Crystal & Case & Theory & Remark & a$_{iso}$ (89Y, atom with the most spin, q = +1) [MHz] \\
\hline
oxygen vacancy near the a-Y$_{2}$O$_{3}$/a-SiO$_{2}$ interface & d = 1.3 Å from interface 1 into a-Y$_{2}$O$_{3}$, local coordination 4 × Y & hybrid DFT (HSE06) & one site in one model; this method missed its lab check & -35.4 \\